DFT results

Formula	Space group	Case	Method	Remark	Result
W2MoSi6(100) surface	No. 12	7.8 Å film	DFT-PBEsol	-	density of states within about 0.2 eV of the Fermi level 0.606 states/eV per atom
IrCoCdSi(110) surface	No. 99	4.0 Å film	DFT-r2SCAN	-	density of states within about 0.2 eV of the Fermi level 0.530 states/eV per atom; spin polarisation near the Fermi level -18.72 %; largest spin moment on one atom 1.647 μB
La2CuSi(110) surface	No. 123	10.3 Å film	DFT (LDA)	-	density of states within about 0.2 eV of the Fermi level 0.769 states/eV per atom
CoNi3Si4	-	(100) film, about 8 Å thick (on the ordered crystal's own axes), with Ge for the outermost Si	RPBE	-	density of states within about 0.2 eV of the Fermi level 0.438 states/eV per atom
iron selenide	No. 129	isolated sheet, 1 layer	DFT (LDA)	doubtful	density of states within about 0.2 eV of the Fermi level 0.715 states/eV per atom
omega-zirconium(0001) surface	No. 191	11.4 Å film	DFT-PBEsol	-	density of states within about 0.2 eV of the Fermi level 1.217 states/eV per atom
Ni2GeSi	-	(100) film, about 9 Å thick	DFT-PBEsol	-	density of states within about 0.2 eV of the Fermi level 0.376 states/eV per atom
L21 NbRu2Al(110) surface	-	8.7 Å film	r2SCAN+rVV10	-	density of states within about 0.2 eV of the Fermi level 0.519 states/eV per atom